SrIrNiZn (R3m, no. 160); r2SCAN; volume 20 Å³/atom